## amorphous In-Zn oxide (In:Zn = 1:3), O atom (bonded to 1 In and 3 Zn; 3.52 Å from the defect) at an O vacancy holding one H (charge -1; as H on metal; the missing O was bonded to 1 In and 3 Zn; nearest metals In at 1.4 Å, Zn at 1.8 Å, Zn at 2.1 Å, Zn at 2.7 Å and Zn at 3.3 Å)
DFT (r2SCAN) results
remark: such values missed their lab check; a learned potential made the glass; it may ionize in a larger cell; metals trap two of the electrons, and in HSE06 such forms are almost never as stable as charge +1; the sign means little, as η is near 1
nuclear quadrupole coupling constant C_Q of ¹⁷O: -2.29 MHz
asymmetry parameter η of the electric field gradient tensor: 0.96

## amorphous In-Ga-Zn oxide (In:Ga:Zn = 2:1:1), O atom (bonded to 2 In, 1 Ga and 1 Zn; 2.83 Å from the defect) at interstitial H (charge -1; as H on metal; nearest metals In at 1.8 Å, Ga at 2.6 Å, Zn at 2.7 Å, Zn at 2.7 Å and In at 2.7 Å)
HSE06 on r2SCAN geometries results
remark: such values missed their lab check; a learned potential made the glass; usually not the lowest form at this charge; includes a lasting rearrangement of the glass
nuclear quadrupole coupling constant C_Q of ¹⁷O: 4.32 MHz

## low-density amorphous structure of InGaZnO₄ at 5.53 grams per cubic centimetre, O atom (bonded to 2 Ga and 1 Zn; 2.89 Å from the defect) at an O vacancy holding one H (charge +1; as H on metal; the missing O was bonded to 1 Ga and 2 Zn; nearest metals Ga at 1.7 Å, Zn at 1.8 Å, Zn at 2.4 Å, Zn at 3.3 Å and Zn at 3.4 Å)
LAK on r2SCAN geometries results
remark: such values missed their lab check; a learned potential made the glass
nuclear quadrupole coupling constant C_Q of ¹⁷O: 4.92 MHz

## amorphous In-Ga-Zn-O (In:Ga:Zn = 5:1:6), O atom (bonded to 2 In and 2 Zn at 1.90 to 2.21 Å), quenched structure 4, no defects
DFT (r2SCAN) results
remark: such values missed their lab check; a learned potential made the glass
nuclear quadrupole coupling constant C_Q of ¹⁷O: 1.18 MHz
asymmetry parameter η of the electric field gradient tensor: 0.22

## indium gallium oxide (amorphous, 1 In per 1 Ga), O atom (bonded to 1 In and 2 Ga at 1.78 to 2.05 Å), quenched structure 1, no defects
DFT (r2SCAN) results
remark: such values missed their lab check; a learned potential made the glass
nuclear quadrupole coupling constant C_Q of ¹⁷O: -4.28 MHz
asymmetry parameter η of the electric field gradient tensor: 0.86

## amorphous In-Ga-Zn oxide (In:Ga:Zn = 4:2:3), O atom (bonded to 3 In and 1 Zn at 2.08 to 2.35 Å), defect-free, quenched sample 2
r2SCAN with semicore states results
remark: such values missed their lab check; a learned potential made the glass
nuclear quadrupole coupling constant C_Q of ¹⁷O: 3.95 MHz

## amorphous In-Ga-Zn-O (In:Ga:Zn = 2:2:1), O atom (bonded to 1 In, 1 Ga and 1 Zn at 1.88 to 2.06 Å), quenched structure 4, no defects
r2SCAN with semicore states results
remark: such values missed their lab check; a learned potential made the glass
nuclear quadrupole coupling constant C_Q of ¹⁷O: 4.81 MHz

## amorphous In-Ga-Zn-O (In:Ga:Zn = 1:4:1), O atom (bonded to 1 In and 2 Ga; 2.94 Å from the defect) at an O vacancy (charge +2; the missing O was bonded to 3 Ga; nearest metals Ga at 1.8 Å, Ga at 2.1 Å, Ga at 2.3 Å, In at 2.8 Å and Ga at 3.3 Å)
LAK on r2SCAN geometries results
remark: such values missed their lab check; a learned potential made the glass; includes a lasting rearrangement of the glass
nuclear quadrupole coupling constant C_Q of ¹⁷O: 5.48 MHz

## amorphous In-Ga-Zn-O (In:Ga:Zn = 3:2:1), O atom (neighbours In at 2.16 Å (which has 5 O), In at 2.17 Å (6 O), In at 2.28 Å (4 O), In at 2.59 Å (5 O); 3.4 Å from the defect) at an O vacancy (charge 0; the missing O was bonded to 2 In and 2 Ga; nearest metals In at 2.1 Å, In at 2.1 Å, Ga at 2.1 Å, Ga at 2.4 Å and In at 3.5 Å)
LAK on r2SCAN geometries results
remark: such values missed their lab check; a learned potential made the glass
nuclear quadrupole coupling constant C_Q of ¹⁷O: 3.55 MHz
asymmetry parameter η of the electric field gradient tensor: 0.32

## amorphous In-Ga-Zn-O (In:Ga:Zn = 2:1:2), O atom (bonded to 2 In and 1 Zn; to 3 In and 1 Zn without the defect; 3.86 Å from the defect) at an O vacancy holding one H (charge +1; as H on metal; the missing O was bonded to 1 In, 1 Ga and 2 Zn; nearest metals Zn at 2.0 Å, Zn at 2.0 Å, Ga at 2.2 Å, In at 2.9 Å and Zn at 3.1 Å)
DFT (r2SCAN) results
remark: such values missed their lab check; a learned potential made the glass; includes a lasting rearrangement of the glass
nuclear quadrupole coupling constant C_Q of ¹⁷O: 4.81 MHz
asymmetry parameter η of the electric field gradient tensor: 0.70

## amorphous In-Ga-Zn-O (In:Ga:Zn = 1:1:2), O atom (bonded to 1 In, 1 Ga and 2 Zn at 1.82 to 2.54 Å), quenched structure 6, no defects
HSE06 on r2SCAN geometries results
remark: such values missed their lab check; a learned potential made the glass; the sign means little, as η is near 1
nuclear quadrupole coupling constant C_Q of ¹⁷O: -3.04 MHz

## amorphous In-Ga-Zn oxide (In:Ga:Zn = 4:1:1), O atom (bonded to 4 In at 2.10 to 2.24 Å), defect-free, quenched sample 2
HSE06 on r2SCAN geometries results
remark: such values missed their lab check; a learned potential made the glass
nuclear quadrupole coupling constant C_Q of ¹⁷O: -2.04 MHz

## amorphous Ga-Zn oxide (Ga:Zn = 2:1), O atom (bonded to 2 Ga and 2 Zn at 1.83 to 2.49 Å), defect-free, quenched sample 2
r2SCAN with semicore states results
remark: such values missed their lab check; a learned potential made the glass
nuclear quadrupole coupling constant C_Q of ¹⁷O: -3.96 MHz

## indium zinc oxide (amorphous, 1 In per 1 Zn), O atom (bonded to 4 In at 2.12 to 2.28 Å), quenched structure 4, no defects
HSE06 on r2SCAN geometries results
remark: such values missed their lab check; a learned potential made the glass
nuclear quadrupole coupling constant C_Q of ¹⁷O: 1.53 MHz

## amorphous In-Ga-Zn-O (In:Ga:Zn = 3:1:2), O atom (bonded to 4 In; 2.60 Å from the defect) at an O vacancy holding one H (charge -1; as H on metal; the missing O was bonded to 4 In; nearest metals In at 1.9 Å, In at 2.0 Å, In at 2.3 Å, In at 2.3 Å and Ga at 3.5 Å)
DFT (r2SCAN) results
remark: such values missed their lab check; a learned potential made the glass; metals trap two of the electrons, and in HSE06 such forms are almost never as stable as charge +1; the sign means little, as η is near 1
nuclear quadrupole coupling constant C_Q of ¹⁷O: -1.84 MHz
asymmetry parameter η of the electric field gradient tensor: 0.96

## amorphous In-Ga oxide (In:Ga = 1:2), O atom (bonded to 2 In and 2 Ga; 2.91 Å from the defect) at an O vacancy holding one H (charge -1; as H on metal; the missing O was bonded to 2 In and 2 Ga; nearest metals Ga at 1.9 Å, Ga at 2.4 Å, In at 2.5 Å, In at 2.6 Å and In at 2.7 Å)
LAK on r2SCAN geometries results
remark: such values missed their lab check; a learned potential made the glass; metals trap two of the electrons, and in HSE06 such forms are almost never as stable as charge +1
nuclear quadrupole coupling constant C_Q of ¹⁷O: -2.83 MHz

## amorphous In-Ga-Zn-O (In:Ga:Zn = 5:1:3), O atom (bonded to 3 In; 3.22 Å from the defect) at interstitial H (charge -1; as a hydroxyl; nearest metals Ga at 2.4 Å, In at 2.4 Å, In at 2.7 Å, Ga at 2.9 Å and In at 2.9 Å)
LAK on r2SCAN geometries results
remark: such values missed their lab check; a learned potential made the glass; the structure isn't a minimum in HSE06; metals trap two of the electrons, and in HSE06 such forms are almost never as stable as charge +1; includes a lasting rearrangement of the glass
nuclear quadrupole coupling constant C_Q of ¹⁷O: 5.36 MHz

## gallium zinc oxide (amorphous, 1 Ga per 5 Zn), O atom (bonded to 1 Ga and 3 Zn; 2.85 Å from the defect) at an O vacancy holding two H (charge +2; as one H on metal and a hydroxyl; the missing O was bonded to 2 Ga and 1 Zn; nearest metals Ga at 1.4 Å, Zn at 1.9 Å, Ga at 2.3 Å, Zn at 3.6 Å and Zn at 3.6 Å)
LAK on r2SCAN geometries results
remark: such values missed their lab check; a learned potential made the glass; includes a lasting rearrangement of the glass
nuclear quadrupole coupling constant C_Q of ¹⁷O: 3.51 MHz

## amorphous In-Ga-Zn-O (In:Ga:Zn = 1:3:2), O atom (bonded to 1 In and 2 Zn at 1.92 to 2.05 Å), quenched structure 7, no defects
r2SCAN with semicore states results
remark: such values missed their lab check; a learned potential made the glass
nuclear quadrupole coupling constant C_Q of ¹⁷O: -3.46 MHz

## a-Ga₂O₃, O atom (bonded to 3 Ga; 2.55 Å from the defect) at an O vacancy (charge +2; the missing O was bonded to 4 Ga; nearest metals Ga at 1.9 Å, Ga at 2.1 Å, Ga at 2.4 Å, Ga at 2.6 Å and Ga at 3.1 Å)
HSE06 on r2SCAN geometries results
remark: such values missed their lab check; a learned potential made the glass
nuclear quadrupole coupling constant C_Q of ¹⁷O: 6.62 MHz

## amorphous In-Ga-Zn-O (In:Ga:Zn = 1:2:1), O atom (bonded to 1 In and 2 Ga; 3.03 Å from the defect) at an O vacancy holding one H (charge +1; as H on metal; the missing O was bonded to 1 In and 2 Ga; nearest metals Ga at 1.8 Å, In at 1.9 Å, Ga at 2.2 Å, Ga at 3.6 Å and Ga at 3.7 Å)
DFT (r2SCAN) results
remark: such values missed their lab check; a learned potential made the glass; includes a lasting rearrangement of the glass
nuclear quadrupole coupling constant C_Q of ¹⁷O: 5.00 MHz
asymmetry parameter η of the electric field gradient tensor: 0.28